{"formula": "Ag4Pd5Pt", "sg": "P4/mmm", "case": "(110) surface plane, 7.9 Å thick film", "xc": "HSE06", "work function [eV]": 4.8}
{"formula": "Al4N2PSb", "sg": "Cm", "xc": "r²SCAN", "remark": "doubtful: the cells may differ in a second way, such as a distortion that only some of them made, so their differences needn't come from the stated change", "volume [Å³ per atom]": 16}
{"formula": "Hg2S6SeZn5", "sg": "Cm", "xc": "SevenNet-l3i5+D3(BJ) (machine-learned potential)", "bulk modulus [GPa]": 68}
{"formula": "Hf4SSe9Ti", "case": "neutral antisite Ti on the Hf sublattice (Ti_Hf) (site 2 of 4) in a sheet, supercell size: 30 atoms", "xc": "r²SCAN", "electron affinity [eV]": 5.3}
{"formula": "C5CrTi2V2", "sg": "R3m", "case": "neutral antisite Ti on the vanadium sublattice (Ti_V) (site 2 of 2), supercell size: 40 atoms", "xc": "r²SCAN", "remark": "doubtful: the cells may differ in a second way, such as a distortion that only some of them made, so their differences needn't come from the stated change", "density of states within about 0.4 eV of the Fermi level [states/eV per atom]": 0.376, "spin polarisation near the Fermi level [%]": 16.36, "net spin moment of the cell [μB]": 6.866, "largest spin moment on one atom [μB]": 1.964}
{"formula": "Mg2InAl3O8", "sg": "C2/m", "case": "neutral Mg vacancy, 28-atom cell, from the pure elements", "xc": "HSE06", "remark": "doubtful: it includes the strain energy of another functional's geometry", "formation energy [eV]": 8.9}
{"formula": "HfS3Se3TiZr", "sg": "R3", "xc": "PET-OMat-S+D3(BJ) (machine-learned potential)", "shear modulus (Hill average) [GPa]": 27.67, "Young's modulus (Hill average) [GPa]": 67.70, "elastic constant C11 [GPa]": 120.9, "elastic constant C12 [GPa]": 28.12, "elastic constant C13 [GPa]": 13.67, "elastic constant C33 [GPa]": 50.78}
{"formula": "CdHg6S2Te8Zn3", "sg": "Cm", "xc": "r²SCAN", "volume [Å³ per atom]": 31}
{"formula": "Al2BaZn", "sg": "R-3m", "xc": "HSE06", "calculated band gap [eV]": 0.0}
{"formula": "LiO4Rb2V", "sg": "Cmc21", "case": "neutral native Rb interstitial (Rb_i), supercell size: 32 atoms", "xc": "DD-RSH-CAM", "net spin moment of the cell [μB]": 1, "largest spin moment on one atom [μB]": 0.957}
{"formula": "Al4InN2P3", "sg": "R3m", "case": "(11-20) surface plane, 3.6 Å thick film", "xc": "HSE12s+SOC", "ionization energy [eV]": 6.1}
{"formula": "S2SnTe2W", "sg": "P1", "xc": "LDA", "density of states within about 0.4 eV of the Fermi level [states/eV per atom]": 0.363}
{"formula": "NiSi3Zr3", "sg": "C2/m", "xc": "PBEsol", "bulk modulus [GPa]": 162}
{"formula": "Cu2GeSe2Te", "sg": "Imm2", "case": "(100) surface plane, 8.1 Å thick film", "xc": "HSE06", "remark": "doubtful: this k-mesh is coarse for a metal", "electron affinity [eV]": 4.9}
{"formula": "Ca2MgRh3", "case": "(10-10) film, about 10 Å thick (on the ordered crystal's own axes)", "xc": "HISS", "calculated band gap [eV]": 0.0}
{"formula": "B2 InRh", "case": "Sn at the In position (Sn_In), 1 out of 16", "xc": "r²SCAN", "substitution energy [eV]": 0.4}
{"formula": "GePt4Se4Sn3", "sg": "P1", "xc": "PBEsol", "energy of mixing from PtSnSe and PtGeSe in the Pca21 structure [meV/atom]": 14.89}
{"formula": "RbK2H2F", "sg": "I4/mmm", "case": "(110) surface, 5.6 Å film", "xc": "HSE06", "surface energy [J/m²]": 0.1}
{"formula": "HRbS", "sg": "P21/m", "measured": "HRbS (R-3m): formation enthalpy = -62.4 kcal/mol, or -0.902 eV/atom (298 K)", "xc": "r2SCAN+D3(BJ)", "formation energy [eV per atom]": -1.0}
{"formula": "Co3Ni", "sg": "R-3m", "case": "(11-20) surface, 7.3 Å film", "xc": "PBEsol", "calculated band gap [eV]": 0.0}
{"formula": "Ag2AuSr", "sg": "R3m", "xc": "MS0", "density of states within about 0.2 eV of the Fermi level [states/eV per atom]": 0.325, "mean Fermi velocity [10⁵ m/s]": 8.213}
{"formula": "Ba3Sr3Mg2", "sg": "Immm", "xc": "PBEsol", "volume [Å³ per atom]": 47}
{"formula": "BeCu2I4", "sg": "I-42m", "xc": "SevenNet-0 (machine-learned potential)", "shear modulus (Hill average) [GPa]": 10.04, "Young's modulus (Hill average) [GPa]": 25.89, "elastic constant C11 [GPa]": 28.50, "elastic constant C12 [GPa]": 12.57, "elastic constant C13 [GPa]": 18.57, "elastic constant C33 [GPa]": 31.02}
{"formula": "MgO3Zn2", "sg": "P-3m1", "case": "(10-10) surface plane, 10.4 Å thick film", "xc": "HSE12s", "ionization energy [eV]": 6.2}